Compound  Symmetry  System  Theory  Surface energy [J/m²]
Nb3Cr  Fm-3m  (110) surface, 4.5 Å film  r²SCAN+SOC  2.30
CuSrGe  P2$_1$3, no. 198  (0 0 1) surface, 12.9 Å film  DFT (PBEsol)  0.90
KHI$_2$  I4/mcm, no. 140  (1 0 0) surface, 7.9 Å film  PET-OMat-S (machine-learned potential)  0.02
La6RhCo2  P-31m  (11-20) surface, 13.9 Å film  r²SCAN+rVV10  0.99